Relaxed structures from a DFT study of Ru(EtCp)2 adsorbed on fluorinated rutile TiO2(110), with 5.2 terminal F and 5.2 bridging F per nm²

They can include metastable forms and reference structures, such as a clean host or a free molecule. Learned potentials proposed many of the starting structures, and made any amorphous part.

A slab (C14F12H30O72RuTi36, net moment 1.4 μB), relaxed in r2SCAN+rVV10 with the first 54 atoms held:
165
Lattice="10.9719 0 0 3.3121 10.4601 0 0 0 35" pbc="T T F"
H 0.694 0.504 5
H 3.074 2.247 5
H 5.455 3.991 5
H 7.835 5.734 5
H 10.216 7.477 5
H 12.597 9.221 5
H 6.2 1.511 5.433
O 2.484 1.582 5.391
O 4.865 3.325 5.391
H 8.581 3.255 5.433
H 10.962 4.998 5.433
O 7.245 5.068 5.391
H 2.371 6.741 5.433
O 9.626 6.812 5.391
H 4.751 8.485 5.433
O 12.007 8.555 5.391
H 7.132 10.228 5.433
O 3.415 10.299 5.391
O 6.676 0.872 6.001
O 9.057 2.615 6.001
O 11.438 4.358 6.001
O 2.846 6.102 6.001
O 5.227 7.845 6.001
O 7.608 9.588 6.001
Ti 0 0 7.27
Ti 5.486 0 7.27
O 9.032 0.152 7.27
O 4.321 1.591 7.27
Ti 2.381 1.743 7.27
Ti 7.867 1.743 7.27
O 11.413 1.895 7.27
O 6.701 3.335 7.27
Ti 4.761 3.487 7.27
Ti 10.247 3.487 7.27
O 2.821 3.639 7.27
O 9.082 5.078 7.27
Ti 1.656 5.23 7.27
Ti 7.142 5.23 7.27
O 5.202 5.382 7.27
O 11.463 6.821 7.27
Ti 4.037 6.973 7.27
Ti 9.523 6.973 7.27
O 7.583 7.125 7.27
O 2.871 8.565 7.27
Ti 6.417 8.717 7.27
Ti 11.903 8.717 7.27
O 9.963 8.869 7.27
O 5.252 10.308 7.27
O 6.676 0.872 8.538
O 9.057 2.615 8.538
O 11.438 4.358 8.538
O 2.846 6.102 8.538
O 5.227 7.845 8.538
O 7.608 9.588 8.538
O 2.402 1.734 9.297
O 4.782 3.479 9.296
O 7.163 5.221 9.297
O 9.543 6.965 9.299
O 11.925 8.708 9.297
O 3.332 10.452 9.297
O 8.618 0.723 10.539
Ti 6.681 0.856 10.473
O 4.758 1 10.549
O 10.999 2.467 10.538
Ti 9.062 2.6 10.471
O 7.139 2.744 10.549
O 2.409 4.211 10.538
Ti 11.444 4.344 10.466
O 9.52 4.487 10.548
O 4.789 5.954 10.539
Ti 2.853 6.088 10.47
O 11.901 6.231 10.548
O 7.17 7.697 10.539
Ti 5.234 7.83 10.474
O 3.31 7.975 10.549
O 9.551 9.44 10.539
Ti 7.614 9.574 10.475
O 5.691 9.718 10.549
Ti 1.163 0.831 10.574
Ti 3.541 2.573 10.576
Ti 5.923 4.315 10.57
Ti 8.306 6.061 10.571
Ti 10.684 7.802 10.58
Ti 13.066 9.546 10.569
O 2.392 1.744 11.839
O 4.777 3.478 11.838
O 7.155 5.229 11.838
O 9.541 6.964 11.844
O 11.916 8.712 11.841
O 3.329 10.454 11.838
O 6.687 0.86 12.526
O 9.07 2.606 12.522
O 11.45 4.352 12.52
O 2.858 6.095 12.522
O 5.242 7.839 12.526
O 7.624 9.579 12.527
Ti 5.461 0.037 13.709
Ti 7.836 1.785 13.696
Ti 10.229 3.52 13.689
Ti 12.614 5.264 13.686
Ti 4.015 7.022 13.702
Ti 6.397 8.758 13.706
O 9.029 0.173 13.809
O 4.348 1.554 13.794
O 11.406 1.915 13.808
O 6.74 3.305 13.789
O 2.817 3.66 13.816
O 9.112 5.041 13.809
O 5.19 5.397 13.802
O 11.498 6.786 13.813
O 7.583 7.147 13.805
O 2.902 8.53 13.791
O 9.957 8.883 13.813
O 5.292 10.279 13.791
Ti 10.949 0.032 13.882
Ti 2.367 1.765 13.895
Ti 4.745 3.519 13.886
Ti 7.119 5.269 13.876
Ti 9.508 6.998 13.898
Ti 11.881 8.75 13.886
F 6.691 0.869 15.033
F 9.073 2.602 15.03
F 11.449 4.346 15.031
F 2.863 6.094 15.029
F 5.239 7.836 15.031
F 7.621 9.58 15.036
F 2.392 1.734 15.673
F 4.815 3.434 15.66
F 7.135 5.233 15.658
F 9.545 6.945 15.681
F 11.928 8.712 15.667
F 3.364 10.422 15.657
H 11.941 6.433 16.565
H 8.956 4.247 16.707
H 2.267 4.009 16.809
H 10.664 2.071 17.129
H 8.295 1.223 17.249
H 3.668 4.869 17.369
C 12.044 6.352 17.633
H 12.78 10.404 17.568
C 2.751 4.376 17.717
C 9.036 4.247 17.779
C 9.059 0.879 17.948
C 10.172 1.927 18.095
H 3.704 2.483 18.053
C 1.892 5.421 18.343
H 8.06 6.177 18.305
H 10.709 7.993 18.324
C 3.113 3.204 18.616
C 9.607 3.214 18.588
C 8.549 5.274 18.638
C 11.385 7.191 18.576
H 10.933 1.562 18.79
H 8.574 0.693 18.91
Ru 10.703 5.15 18.891
H 2.216 2.697 18.979
H 3.699 3.524 19.48
C 12.668 5.659 19.743
C 11.768 6.761 19.886
C 9.509 3.631 19.953
C 8.844 4.896 19.986
H 2.166 5.117 20.548
H 9.854 3.069 20.807
H 11.437 7.187 20.821
H 8.613 5.466 20.873

A slab (C14F12H30O72RuTi36), relaxed in r2SCAN+rVV10 with the first 54 atoms held:
165
Lattice="10.9719 0 0 3.3121 10.4601 0 0 0 35" pbc="T T F"
H 0.694 0.504 5
H 3.074 2.247 5
H 5.455 3.991 5
H 7.835 5.734 5
H 10.216 7.477 5
H 12.597 9.221 5
H 6.2 1.511 5.433
O 2.484 1.582 5.391
O 4.865 3.325 5.391
H 8.581 3.255 5.433
H 10.962 4.998 5.433
O 7.245 5.068 5.391
H 2.371 6.741 5.433
O 9.626 6.812 5.391
H 4.751 8.485 5.433
O 12.007 8.555 5.391
H 7.132 10.228 5.433
O 3.415 10.299 5.391
O 6.676 0.872 6.001
O 9.057 2.615 6.001
O 11.438 4.358 6.001
O 2.846 6.102 6.001
O 5.227 7.845 6.001
O 7.608 9.588 6.001
Ti 0 0 7.27
Ti 5.486 0 7.27
O 9.032 0.152 7.27
O 4.321 1.591 7.27
Ti 2.381 1.743 7.27
Ti 7.867 1.743 7.27
O 11.413 1.895 7.27
O 6.701 3.335 7.27
Ti 4.761 3.487 7.27
Ti 10.247 3.487 7.27
O 2.821 3.639 7.27
O 9.082 5.078 7.27
Ti 1.656 5.23 7.27
Ti 7.142 5.23 7.27
O 5.202 5.382 7.27
O 11.463 6.821 7.27
Ti 4.037 6.973 7.27
Ti 9.523 6.973 7.27
O 7.583 7.125 7.27
O 2.871 8.565 7.27
Ti 6.417 8.717 7.27
Ti 11.903 8.717 7.27
O 9.963 8.869 7.27
O 5.252 10.308 7.27
O 6.676 0.872 8.538
O 9.057 2.615 8.538
O 11.438 4.358 8.538
O 2.846 6.102 8.538
O 5.227 7.845 8.538
O 7.608 9.588 8.538
O 2.4 1.732 9.294
O 4.781 3.475 9.296
O 7.162 5.219 9.297
O 9.544 6.963 9.298
O 11.923 8.706 9.299
O 3.334 10.45 9.299
O 8.625 0.726 10.534
Ti 6.698 0.866 10.472
O 11.005 2.469 10.537
Ti 9.077 2.611 10.472
O 2.413 4.212 10.537
Ti 11.46 4.352 10.471
O 4.792 5.955 10.535
Ti 2.866 6.097 10.473
O 7.174 7.699 10.537
Ti 5.247 7.838 10.471
O 9.555 9.443 10.536
Ti 7.628 9.583 10.469
Ti 1.248 0.891 10.55
O 4.764 1.003 10.551
Ti 3.644 2.646 10.569
O 7.144 2.747 10.551
Ti 6.024 4.389 10.577
O 9.525 4.49 10.552
Ti 8.399 6.129 10.581
O 11.905 6.233 10.552
Ti 10.776 7.869 10.571
O 3.313 7.977 10.55
Ti 13.15 9.608 10.589
O 5.693 9.719 10.551
O 2.395 1.738 11.836
O 4.774 3.485 11.839
O 7.155 5.228 11.84
O 9.537 6.971 11.841
O 11.919 8.715 11.841
O 3.324 10.458 11.842
O 6.705 0.86 12.523
O 9.076 2.602 12.525
O 11.458 4.348 12.524
O 2.866 6.092 12.528
O 5.241 7.825 12.523
O 7.629 9.573 12.518
Ti 5.466 0.048 13.691
Ti 7.851 1.782 13.706
Ti 10.219 3.54 13.694
Ti 12.61 5.273 13.699
Ti 4.015 7.015 13.711
Ti 6.403 8.746 13.682
O 9.031 0.169 13.82
O 4.368 1.556 13.766
Ti 2.365 1.774 13.838
O 11.414 1.912 13.828
O 6.74 3.301 13.792
O 2.82 3.656 13.817
O 9.117 5.044 13.79
O 5.199 5.396 13.824
O 11.499 6.788 13.796
O 7.579 7.143 13.813
O 2.906 8.527 13.796
O 9.964 8.886 13.819
O 5.284 10.265 13.784
Ti 10.965 0.03 13.884
Ti 4.752 3.518 13.89
Ti 7.126 5.261 13.907
Ti 9.512 7.014 13.899
Ti 11.89 8.752 13.907
F 6.685 0.869 15.031
F 9.078 2.609 15.035
F 11.447 4.354 15.031
F 2.86 6.093 15.04
F 5.244 7.844 15.033
F 7.615 9.588 15.023
F 2.475 1.68 15.627
F 4.797 3.424 15.668
F 7.179 5.197 15.674
F 9.554 6.941 15.67
F 11.94 8.689 15.68
F 3.345 10.416 15.67
H 11.191 2.347 16.595
H 5.663 9.872 16.64
H 2.554 3.726 16.737
H 4.567 1.008 16.942
H 8.841 9.13 17.217
H 1.715 5.106 17.402
H 10.069 10.375 17.44
C 11.28 2.458 17.662
C 2.246 4.185 17.678
C 5.724 9.908 17.714
C 4.75 0.582 17.931
H 4.164 5.131 17.93
C 9.15 9.959 17.855
C 1.251 3.292 18.341
H 3.806 8.954 18.334
H 9.69 1.09 18.42
C 3.484 0.012 18.475
C 3.47 4.526 18.514
H 5.092 1.398 18.573
C 10.489 1.783 18.636
C 4.733 9.428 18.619
H 3.999 3.619 18.816
H 9.367 9.557 18.846
Ru 1.569 1.12 18.863
H 3.206 5.084 19.415
C 1.076 3.082 19.746
C 10.966 2.166 19.929
C 5.175 9.721 19.949
C 6.442 10.376 19.857
H 1.642 3.556 20.532
H 3.733 0.256 20.685
H 10.582 1.825 20.878
H 4.645 9.494 20.861
